Computed values

We ran r²SCAN on Cs5CuBi2 in #166 and found that its formation enthalpy is -0.43 eV atom⁻¹. We ran vdW-DF3-opt1 on the (110) face of Sr3Cu2Ge3 in #63 (7.9 Å thin film) and found that its E_vac − EF is 3.25 eV.